* AlSiO3 in P-31m, (10-10) facet, 8.2 Å film: HSE06 average nearest-neighbor distance ⟨dNN⟩ 1.692 Å, geometric slab thickness excluding atomic radii 6.834 Å, minimum distance between any two atoms 1.641 Å